[optB88-vdW] Ni4GeSi3 (space group R3): mean density of states in a window of roughly ±0.4 eV centred on E_F = 0.380 states/eV per atom
[DFT (PBEsol)] Ag2CoCu4Ni (space group P4/nmm, tetragonal): formation enthalpy = 0.22 eV per atom